Simulation summary

We ran rev-vdW-DF2 on Al(CH2CHCH2)I* → AlI* + CH2CHCH2* on Al/Co-terminated CoAl(110) (remark: this method puts whole depositions too far uphill) and found that its reaction energy at infinite separation of the adsorbed species is -0.15 eV. When a Si atom (bonded to 1 O at 1.64 Å and 2 Ge at 2.37 Å; 0.0 Å from the defect's centre; 0.4 Å into the Si0.75Ge0.25 from the Si0.75Ge0.25/SiO2 interface at the channel's lower face) at a Si dangling bond (backed by two Ge and one O) (charge 0; spin moment 1 μB; 0.4 Å into the Si0.75Ge0.25 from the Si0.75Ge0.25/SiO2 interface at the channel's lower face) in a stack of HfO2/SiO2 on Si0.75Ge0.25(001) strained to Si is calculated with hybrid DFT (HSE06) (remark: one small model of the interface; the alloy is an ordered stand-in), the ground-state Si partial charge from intrinsic atomic orbitals is 0.57 e. We ran DFT (r2SCAN) on the (H_i + Al_Ga) complex in InGaZnO4 (IGZO) (No. 10) (Ga and Zn ordered in rows, charge +1, C1 but nearly Cs symmetry, atom: the defect's H, with 1 O as neighbours) and found that its d(H···O) to the closest acceptor that O–H points towards is 2.11 Å, its oxygen–oxygen distance from the donor to the closest acceptor that its O–H bond points towards is 2.8 Å and its ∠O–H···O (nearest acceptor faced by O–H) is 127 °. We ran DFT (r2SCAN) on silicon at the [1-10] tilt Σ11 (113) symmetric coincidence-site-lattice grain boundary in FCC Al (substituting for Al 1.3 Å from the boundary plane, one solute atom per 0.93 nm²) (remark: this method missed its lab check) and found that its energy change on moving the solute from a substitutional site in bulk Al to the segregation site is -0.16 eV. We ran transition-state theory on r2SCAN+rVV10 on a single Si adatom on bare C54-TiSi2(001) (remark: this method missed its lab check on barriers; the thin slab distorts; the surface is metastable, as it has a lower form) and found that its surface-diffusion hop rate per path, lowest-barrier direction, 25 °C is 2.3e-06 s⁻¹, its surface-diffusion hop rate per path, lowest-barrier direction, 100 °C is 0.011 s⁻¹, its surface-diffusion hop rate per path, lowest-barrier direction, 250 °C is 180 s⁻¹ and its surface-diffusion hop rate per path, lowest-barrier direction, 400 °C is 40000 s⁻¹. When a Zn atom (bonded to 4 O at 1.93 to 2.08 Å) in a-InZnO (In:Zn = 1:1) (defect-free, quenched sample 2) is calculated with HSE06 on r2SCAN geometries (remark: such values missed their lab check; a learned potential made the glass), the C_Q(⁶⁷Zn) is -16.4 MHz. We ran HSE06-D3(BJ)//r2SCAN+rVV10 on the reaction Mo(MeCp)(CO)2(NO) → Mo(CO)2(NO)* + MeCp* (opening one of the surface's Si-Si bonds; Mo(MeCp)(CO)2(NO) = dicarbonyl(methylcyclopentadienyl)(nitrosyl)molybdenum) on H/Si(100)-(2×1) at one H per dimer atom (1.18 nm² cell) (remark: r2SCAN+rVV10 missed its lab check on barriers; a lower path may exist) and found that its activation barrier from the adsorbed state is 2.68 eV and its saddle-point energy relative to the isolated reactants is 1.98 eV. We ran PBEsol on rescaled r2SCAN geometries (VASP) on V on Si's site at the single Shockley stacking fault (3,1) on (0001) in SiC (P63mc) (4H polytype, Zhdanov numbers counted towards the Si face, charge +1, relative to its cubic site in the bulk on the polar fault's lower-energy side) (remark: not checked against measurements; uncertain by about 0.005 eV from the potential step across the fault) and found that its segregation energy E_seg (negative if favorable) in locally cubic stacking, 0.9 Å from the fault center on the anion-face side is 0.021 eV, its segregation energy in a hexagonally stacked layer 1.6 Å from the fault centre towards the cation face is 0.035 eV and its segregation energy E_seg (negative if favorable) in locally cubic stacking, 3.5 Å from the fault center on the anion-face side is 0.004 eV. When the reaction O-SiMe2(NMe2)* + OH → O-SiMe2(OH)* + NMe2 (ligand's substitution by a radical; following O-H* + SiMe2(NMe2)2 → O-SiMe2(NMe2)* + HNMe2; the grafted Si is bonded to one O of the surface) on α-cristobalite SiO2(101) with 4.9 single silanols per nm² (1.63 nm² cell) is calculated with r2SCAN+rVV10 (remark: not checked against measurements), the overall reaction energy, from separated reactants to separated products is -1.61 eV. When an O atom (bonded to 1 In and 3 Zn at 1.98 to 2.24 Å) in a-InZnO (In:Zn = 1:2) (defect-free, quenched sample 2) is calculated with HSE06 on r2SCAN geometries (remark: such values missed their lab check; a learned potential made the glass), the ¹⁷O NMR quadrupolar coupling parameter C_Q is 1.27 MHz. We ran ωB97M-V//ωB97X-D3(BJ) on the gas-phase dissociative electron attachment e⁻ + MoCp(OMe) → MoCp⁻ + OCH3 (remark: not checked against measurements) and found that its minimum energy thermochemically required for the reaction at 0 K is 3.90 eV. We ran r2SCAN on HSE06 geometries on the (H_i + V_N) complex in β-silicon nitride (charge -3, spin 1/2, on the N site with 3 Si at a mean 1.74 Å, about Cs symmetry, nucleus: Si with 4 N at 1.71 to 1.75 Å, 5.01 Å from the atom with the most spin, mean of 2 alike) and found that its Voronoi spin population of the atom is 0.015 electrons. When the gas-phase reaction Ru(C6H6)(C4H6) → Ru(C6H6) + butadiene (C4H6: butadiene) is calculated with a collision-limit estimate on CCSD(T)//PBE0-D3(BJ) (remark: not checked against measurements), the log10 of the upper limit to the high-pressure-limit rate constant (s⁻¹) at 200 °C is -20.5, the log10 of the upper limit to the high-pressure-limit rate constant (s⁻¹) at 300 °C is -13.4 and the log10 of the upper limit to the high-pressure-limit rate constant (s⁻¹) at 400 °C is -8.5. We ran DFT (r2SCAN) on a Zn atom (bonded to 4 O; 3.01 Å from the defect) at an O vacancy holding one H (charge +1; as H on metal; the missing O was bonded to 1 Ga and 2 Zn; nearest metals Ga at 1.9 Å, Zn at 2.0 Å, Zn at 2.8 Å, Zn at 3.0 Å and Zn at 3.3 Å) in amorphous 2:1:1 indium-gallium-zinc oxide (remark: not checked against measurements; a learned potential made the glass; without the cell's charged background, about 0.2 eV higher per unit of positive charge; with the core hole its sign may differ) and found that its initial-state Zn 1s core-level binding energy shift relative to the Zn average in the defect-free film is -0.06 eV and its ΔEB(Zn 1s, initial state) with respect to the same site in the defect-free cell is 0.25 eV. When Tc on C's site in C (Fd-3m) (in its lowest form at each charge) is calculated with DD-r2SCAN, the acceptor ionization energy (0/-) is 3.13 eV, the d(ET − EV)/dp, 0/-1 level is 1 meV/GPa and the pressure coefficient of the energy separation from the (0/-1) level up to the CBM is 5 meV/GPa. When the reaction AlHI2* → AlHI* + I* on Al-terminated Al3Ta(110) is calculated with RPBE//rev-vdW-DF2 (remark: this method puts whole depositions too far uphill), the reaction energy at infinite separation of the adsorbed species is 0.40 eV. When the point defect Br_i in Ir (iridium) (No. 225) (most stable site, Br next to 4 Ir) is calculated with DFT (r2SCAN), the ħω_min of the three Br normal modes (frozen host) is 46 meV, the intermediate ħω of the three localized Br modes in a rigid host lattice is 46 meV and the energy of the highest of the three local vibrational modes of Br in a frozen host lattice is 46 meV. When the gas-phase abstraction RhCl(CO)2 + SiH3 → Rh(CO)2 + SiH3Cl is calculated with transition-state theory with Eckart tunneling on PBE0-D3(BJ)//ωB97X-D3(BJ) (remark: not checked against measurements; in ωB97M-V at 300 °C it's limited by collisions, so only an upper bound; overstated, as the saddle lies below the reactants), the log10 rate constant (cm3 molecule-1 s-1, 100 °C, high-P limit) is -9.4, the log10 rate constant (cm3 molecule-1 s-1, 200 °C, high-P limit) is -9.3, the log10 rate constant (cm3 molecule-1 s-1, 300 °C, high-P limit) is -9.3 and the log10 rate constant (cm3 molecule-1 s-1, 400 °C, high-P limit) is -9.2. We ran DFT-LDA on wurtzite-structure AlN with 16.7% of its cation sites occupied by B ((0001) film at +1% biaxial strain, one quasi-random Al40B8N48 cell, single domain) (remark: the same calculation in r2SCAN+rVV10 missed its lab check) and found that its effective piezoelectric coefficient d33,f of a clamped film along the film normal is 4.68 pm/V. We ran a collision-limit estimate on ωB97M(2)//PBE0-D3(BJ) on the gas-phase reaction CuCp(py) → CuCp + pyridine (py: pyridine) (remark: not checked against measurements) and found that its log10 of the upper limit to the high-pressure-limit rate constant (s⁻¹) at 200 °C is -3.1, its log10 of the upper limit to the high-pressure-limit rate constant (s⁻¹) at 300 °C is 0.4 and its log10 of the upper limit to the high-pressure-limit rate constant (s⁻¹) at 400 °C is 2.8. We ran DFT-LDA on wurtzite-structure AlN with 16.7% of its cation sites occupied by Sc ((0001) film at +2% biaxial strain, one quasi-random Al40Sc8N48 cell, uniform polarization reversal through the layered hexagonal structure) (remark: not checked against measurements) and found that its polarisation switching barrier is 153.2 meV per formula unit and its E_reversed − E_initial (dopants fixed in place) is 0.7 meV per formula unit. We ran HSE06 on r2SCAN geometries on an O atom (bonded to 2 Ga and 2 Zn; 3.55 Å from the defect) at interstitial H (charge +1; as a hydroxyl; nearest metals Ga at 2.4 Å, Ga at 2.5 Å, Zn at 2.8 Å, Zn at 2.9 Å and Zn at 3.3 Å) in a-GaZnO (Ga:Zn = 2:1) (remark: such values missed their lab check; a learned potential made the glass; includes a lasting rearrangement of the glass) and found that its ¹⁷O NMR quadrupolar coupling parameter C_Q is 2.94 MHz. We ran DD-RSH-CAM on the point defect Ru_i in monoclinic hafnia (remark: a lower state may be missing; the carriers may be the host's own; a charge may not be stable; this method missed its lab check) and found that its max. stable charge state q is 5 e. We ran rev-vdW-DF2 on Mo(C6H6)(ads) on Mo3Si(110) with Si termination (remark: this method missed its lab check) and found that its E_f [reference phases: Mo(s), CH4(g), H2(g)] is 5.19 eV.